RuLa3Sb (No. 221) / r²SCAN / minimum optical phonon frequency ω_min at the Γ point (imaginary modes negative) 15.79 cm-1
AlB2-type niobium diboride, +1.6% biaxial strain in the (10-10) plane, other dimensions held / GGA-PBEsol / minimum optical phonon frequency ω_min at the Γ point (imaginary modes negative) 399.6 cm-1
BaCuScSe3 (P21/m) / GGA-PBEsol / minimum optical phonon frequency ω_min at the Γ point (imaginary modes negative) 49.06 cm-1 / lattice thermal conductivity at 300 K, averaged over x, y and z 1.996 W/(m·K) / orientation-averaged phonon thermal conductivity at 300 K for isotopically pure material 2.008 W/(m·K)
AlNb (No. 227) / HSE12 / minimum optical phonon frequency ω_min at the Γ point (imaginary modes negative) 217.4 cm-1
SnCsTeS2 (No. 1) / r²SCAN / minimum optical phonon frequency ω_min at the Γ point (imaginary modes negative) 35.65 cm-1 / one-third of the trace of the high-frequency dielectric tensor 5.065 / long-wavelength index of refraction (isotropic average) 2.251
Bi4CaSrO8 (No. 8), +2.4% biaxial strain in the (100) plane / PET-OMAD-S+D3(BJ) (machine-learned potential) / minimum optical phonon frequency ω_min at the Γ point (imaginary modes negative) 29.33 cm-1
AgTa8 (No. 139) / EAM (force field) / minimum optical phonon frequency ω_min at the Γ point (imaginary modes negative) 64.96 cm-1
AlFeMnMo (No. 99), +3.6% biaxial strain in the (100) plane, other dimensions held / MACE-MPA-0 (machine-learned potential) / minimum optical phonon frequency ω_min at the Γ point (imaginary modes negative) 121.0 cm-1
wolframite indium tantalate (No. 13), -1% biaxial strain in the (001) plane / HSE / minimum optical phonon frequency ω_min at the Γ point (imaginary modes negative) 110.8 cm-1
PbMg2SiPAs3 (No. 1) / PET-OMAD-S (machine-learned potential) / minimum optical phonon frequency ω_min at the Γ point (imaginary modes negative) 52.80 cm-1
AuRu (No. 129), on the lattice of NiAu / HSE (remark: doubtful: it relaxed to a cell whose proportions differ from the given one's by over 8%) / minimum optical phonon frequency ω_min at the Γ point (imaginary modes negative) 93.73 cm-1
YAu2Si2 (I4/mmm), +4.5% shear strain between [110] and [001] / GGA-PBEsol / minimum optical phonon frequency ω_min at the Γ point (imaginary modes negative) 52.68 cm-1
CrWTiC3 (No. 156) / SevenNet-l3i5 (machine-learned potential) / minimum optical phonon frequency ω_min at the Γ point (imaginary modes negative) 31.44 cm-1
Sn2Si7C (No. 160), +1.5% biaxial strain in the (0001) plane / r²SCAN / minimum optical phonon frequency ω_min at the Γ point (imaginary modes negative) 53.63 cm-1
BeCdGe2Bi4 (No. 82), on the lattice of BeCdSn2Bi4 / GGA-PBEsol / minimum optical phonon frequency ω_min at the Γ point (imaginary modes negative) 36.21 cm-1
PbGe7 (I-42m) / GGA-PBEsol (remark: metallic, and in good metals electrons carry most of the heat; the lattice part leaves out scattering by electrons, so may be too high) / minimum optical phonon frequency ω_min at the Γ point (imaginary modes negative) 51.16 cm-1 / lattice thermal conductivity at 300 K, averaged over x, y and z 12.71 W/(m·K) / lattice contribution to the thermal conductivity normal to the c axis at 300 K 13.34 W/(m·K) / phonon thermal conductivity along the c-axis at 300 K 11.45 W/(m·K) / orientation-averaged phonon thermal conductivity at 300 K for isotopically pure material 13.21 W/(m·K)
CaMgZn (I4mm) / GGA-PBEsol / minimum optical phonon frequency ω_min at the Γ point (imaginary modes negative) 139.1 cm-1 / ρab (phonon-limited, 300 K) 15.92 μΩ cm / ρc (phonon-limited, 300 K) 14.42 μΩ cm / dimensionless electron–phonon coupling λel-ph 0.412 / conduction-electron mean free path at 300 K 8.833 nm
B2PSb (No. 160) / GGA-PBEsol / minimum optical phonon frequency ω_min at the Γ point (imaginary modes negative) 145.9 cm-1 / lattice thermal conductivity at 300 K, averaged over x, y and z 157.1 W/(m·K) / lattice contribution to the thermal conductivity normal to the c axis at 300 K 172.3 W/(m·K) / phonon thermal conductivity along the c-axis at 300 K 126.8 W/(m·K) / orientation-averaged phonon thermal conductivity at 300 K for isotopically pure material 195.2 W/(m·K)
CdCN2 (cadmium cyanamide) (No. 122), +0.75% biaxial strain in the (100) plane / r²SCAN / minimum optical phonon frequency ω_min at the Γ point (imaginary modes negative) 25.76 cm-1
Ga2Au3 (No. 164) / GGA-PBEsol / minimum optical phonon frequency ω_min at the Γ point (imaginary modes negative) 47.93 cm-1
SrRhAl6 (P4/mmm) / PET-MAD-S 1.6 (machine-learned potential) / minimum optical phonon frequency ω_min at the Γ point (imaginary modes negative) 108.5 cm-1
BaCdF4 (Cmc21) / GGA-PBEsol / minimum optical phonon frequency ω_min at the Γ point (imaginary modes negative) 58.26 cm-1 / one-third of the trace of the high-frequency dielectric tensor 2.541 / long-wavelength index of refraction (isotropic average) 1.594
Fe2SrSb2 (No. 164) / HSE12s (remark: doubtful: it relaxed to a cell whose proportions differ from the given one's by over 8%) / minimum optical phonon frequency ω_min at the Γ point (imaginary modes negative) -192.2 cm-1
ZnLiRbF6 (No. 149), on the lattice of RbLiHgF6 / HSE03 / minimum optical phonon frequency ω_min at the Γ point (imaginary modes negative) -286.4 cm-1